| crystal | space group | theory | E_form [eV atom⁻¹] |
|---|---|---|---|
| Y2PdAl | P4/mmm | r²SCAN | -0.66 |